formula & symmetry & method & result & observed \\
\hline
KBa$_{2}$La$_{2}$(BO$_{3}$)$_{3}$Te & C222$_{1}$ & r²SCAN+rVV10 & calculated density 4.98 g/cc; energy relative to competing phases 61 meV per atom; cohesive energy 6.36 eV atom⁻¹ & - \\
Zr$_{5}$Ge$_{2}$ & C2/c & r2SCAN meta-GGA & calculated density 6.76 g/cc; energy relative to competing phases 107 meV per atom; cohesive energy 5.76 eV atom⁻¹; density of states at the Fermi level 0.74 per eV per atom & - \\
Li$_{2}$GeO$_{3}$ (lithium metagermanate) & Cmc2$_{1}$ & r2SCAN meta-GGA & calculated density 3.53 g/cc; energy relative to competing phases 5 meV per atom; cohesive energy 4.72 eV atom⁻¹ & density = 3.5 g/cm³ (single crystal, 293 K, ultrasonic velocity) \\
Rb$_{2}$TeCl$_{4}$ & I4/mmm & r²SCAN+rVV10 & calculated density 3.17 g/cc; energy relative to competing phases 47 meV per atom; cohesive energy 2.95 eV atom⁻¹ & - \\
GeNb$_{2}$MoS$_{6}$ & P6$_{3}$/mcm & r²SCAN+rVV10 & calculated density 4.75 g/cc; cohesive energy 5.25 eV atom⁻¹ & - \\
Cu$_{5}$Sn$_{4}$ & C2/m & r2SCAN meta-GGA & calculated density 8.34 g/cc; energy relative to competing phases 31 meV per atom; cohesive energy 3.58 eV atom⁻¹; density of states at the Fermi level 0.31 per eV per atom & - \\
MnRu3 & P63/mmc & r2SCAN meta-GGA & calculated density 11.03 g/cc; energy relative to competing phases 35 meV per atom; cohesive energy 5.56 eV atom⁻¹; density of states at the Fermi level 0.71 per eV per atom & - \\
Mg4Rh5Hg2 & P4/mmm & r2SCAN meta-GGA & calculated density 9.40 g/cc; cohesive energy 3.48 eV atom⁻¹; density of states at the Fermi level 0.448 per eV per atom & - \\
Nb$_{4}$CN$_{3}$ & P$\bar{6}$m2 & r2SCAN meta-GGA & calculated density 8.03 g/cc; energy relative to competing phases 89 meV per atom; cohesive energy 7.04 eV atom⁻¹; density of states at the Fermi level 0.41 per eV per atom & - \\
LiHf$_{2}$N$_{3}$ & C2/m & r2SCAN meta-GGA & calculated density 9.90 g/cc; energy relative to competing phases 44 meV per atom; cohesive energy 6.51 eV atom⁻¹ & - \\
RuIr$_{2}$Sn$_{7}$ & I4/mmm & r2SCAN meta-GGA & calculated density 10.49 g/cc; energy relative to competing phases -7 meV per atom; cohesive energy 4.58 eV atom⁻¹; density of states at the Fermi level 0.30 per eV per atom & - \\
Ru2Al2Si & I4/mmm & r2SCAN meta-GGA & calculated density 7.20 g/cc; energy relative to competing phases 80 meV per atom; cohesive energy 5.56 eV atom⁻¹; density of states at the Fermi level 0.13 per eV per atom & - \\
Tc$_{6}$CoIr$_{3}$ & P2$_{1}$/m & r2SCAN meta-GGA & calculated density 14.74 g/cc; energy relative to competing phases 29 meV per atom & - \\
ordered HgSe$_{0.5}$S$_{0.5}$ & P$\bar{4}$m2 & r²SCAN+rVV10 & calculated density 7.80 g/cc; energy relative to competing phases 38 meV per atom; cohesive energy 2.03 eV atom⁻¹; density of states at the Fermi level 0.01 per eV per atom & - \\
Ru3Ga & C2 & r2SCAN meta-GGA & calculated density 11.29 g/cc; energy relative to competing phases 48 meV per atom; cohesive energy 5.55 eV atom⁻¹; density of states at the Fermi level 0.69 per eV per atom & - \\
K$_{3}$Sc$_{7}$Zr$_{3}$Se$_{15}$ & Cm & DFT (PBEsol) & calculated density 4.51 g/cc; energy relative to competing phases 47 meV per atom; density of states at the Fermi level 0.30 per eV per atom & - \\